HfSiO4 in I41/amd, interstitial Cl by DD-RSH-CAM (remark: a lower state may be missing; this method missed its lab check on levels) => zero phonon line (electron capture at charge 0) 5.01 eV, relaxation energy (electron capture at charge 0) 1.98 eV, mean phonon energy (electron capture at charge 0) 63 meV, lower bound on the Huang Rhys factor (electron capture at charge 0) 31.6, classical barrier to nonradiative capture (electron capture at charge 0) 1.16 eV, emission peak if radiative (electron capture at charge 0) 3.03 eV
Ge-substituted Hf<sub>0.5</sub>Zr<sub>0.5</sub>O<sub>2</sub> (monoclinic, P21/c) with a Ge cation fraction of 9.38%, zero pressure, one Zr<sub>15</sub>Hf<sub>14</sub>Ge<sub>3</sub>O<sub>64</sub> SQS by r²SCAN+rVV10 => effective coordination number of O 3.2, mean bond length of O 2.094 Å
reduced-density amorphous InGaZnO<sub>4</sub> (ρ = 4.75 g cm⁻³), Ga atom (bonded to 4 O; 3.48 Å from the defect) at interstitial H (charge -1; as a hydroxyl; nearest metals Zn at 2.4 Å, In at 2.6 Å, In at 2.6 Å, In at 2.9 Å and Zn at 3.2 Å) by HSE06 on r²SCAN geometries (remark: such values missed their lab check; a learned potential made the glass; it may ionize in a larger cell; metals trap two of the electrons, and in HSE06 such forms are almost never as stable as charge +1) => quadrupole coupling C_Q of ⁷¹Ga 7.7 MHz
MnP-type NiSi(010) / 4 atomic planes of bcc Ta(110) / bcc W(110) junction, films in order from the bottom, supercell of 3/11/12 surface cells, strained ≤ 0.9% to match, close-packed rows of each film at 7° then 29° to those of the film below by PBEsol + Landauer transport (remark: the same calculation in r2SCAN missed its lab check on sharp joins of pure metals; an idealized interface; a lower structure may exist) => specific resistance 3.16 fΩ m², mean electron reflection probability (incident from the lower NiSi) 61.8 %, mean electron reflection probability (incident from the upper W) 75.6 %, Landauer conductance per area 0.2175 ×10¹⁵ S/m²